First-principles data

Calculations on Tl2Zr(AsO4)2 [P-3] with r2SCAN yield an average partial charge on thallium by Bader partitioning of 0.83 e, an average partial charge on zirconium by Bader partitioning of 2.79 e, an average partial charge on arsenic by Bader partitioning of 2.85 e and an average partial charge on oxygen by Bader partitioning of -1.27 e.
With r2SCAN, we obtain for Y5Pd4In [P4/mmm, tetragonal] an average partial charge on yttrium by Bader partitioning of 1.62 e, an average partial charge on palladium by Bader partitioning of -1.69 e and an average partial charge on indium by Bader partitioning of -1.33 e.
With r2SCAN, we obtain for RhPdGe2 [Pmn21, orthorhombic] an average partial charge on rhodium by Bader partitioning of -0.42 e, an average partial charge on palladium by Bader partitioning of -0.38 e and an average partial charge on germanium by Bader partitioning of 0.40 e.
With r2SCAN+U, we obtain for FrCoAlF6 [Imma] an average partial charge on francium by Bader partitioning of 0.96 e, an average partial charge on cobalt by Bader partitioning of 1.57 e, an average partial charge on aluminum by Bader partitioning of 2.64 e and an average partial charge on fluorine by Bader partitioning of -0.86 e.
Calculations on LaCuSnSe3 [Cmcm, orthorhombic] with r2SCAN+rVV10 yield an average partial charge on lanthanum by Bader partitioning of 1.78 e, an average partial charge on copper by Bader partitioning of 0.28 e, an average partial charge on tin by Bader partitioning of 1.02 e and an average partial charge on selenium by Bader partitioning of -1.03 e.
Calculations on C7H10N2O2 [P-1, triclinic] with r2SCAN+rVV10 yield an average partial charge on carbon by Bader partitioning of 0.60 e, an average partial charge on hydrogen by Bader partitioning of 0.08 e, an average partial charge on oxygen by Bader partitioning of -1.20 e and an average partial charge on nitrogen by Bader partitioning of -1.31 e.
Calculations on BaPt2Sn [Pmmn, orthorhombic] with r2SCAN yield an average partial charge on barium by Bader partitioning of 1.35 e, an average partial charge on platinum by Bader partitioning of -0.95 e and an average partial charge on tin by Bader partitioning of 0.54 e.
With r2SCAN, we obtain for CaZn3Si [Imma] an average partial charge on calcium by Bader partitioning of 1.38 e, an average partial charge on zinc by Bader partitioning of -0.17 e and an average partial charge on silicon by Bader partitioning of -0.88 e.
With r2SCAN, we obtain for Ag3SeF [P21/c] an average partial charge on silver by Bader partitioning of 0.41 e, an average partial charge on selenium by Bader partitioning of -0.48 e and an average partial charge on fluorine by Bader partitioning of -0.75 e.
With r2SCAN, we obtain for Y4C2Bi [Cmcm, orthorhombic] an average partial charge on yttrium by Bader partitioning of 1.63 e, an average partial charge on carbon by Bader partitioning of -2.32 e and an average partial charge on bismuth by Bader partitioning of -1.81 e.
Calculations on Ni8Rh6Pt [P-1, triclinic] with r2SCAN yield an average partial charge on nickel by Bader partitioning of 0.19 e, an average partial charge on rhodium by Bader partitioning of -0.16 e and an average partial charge on platinum by Bader partitioning of -0.50 e.
Calculations on Sr2Ca4Sb3F2 [I4/mmm] with r2SCAN+rVV10 yield an average partial charge on strontium by Bader partitioning of 1.41 e, an average partial charge on calcium by Bader partitioning of 1.39 e, an average partial charge on antimony by Bader partitioning of -2.17 e and an average partial charge on fluorine by Bader partitioning of -0.92 e.